triclinic Ba₂Co₃O₈ (P-1) / r²SCAN+U (remark: the magnetic order is undecided) / max. atomic moment 2.29 μ_B / saturation magnetization 0.19 T
monoclinic Tl₈Co₃Cl₁₄ (C2) / r²SCAN+U+rVV10 (remark: the magnetic order is undecided) / max. atomic moment 2.57 μ_B / saturation magnetization 0.05 T / FM stabilisation energy against the most favourable competing order -16 meV per magnetic atom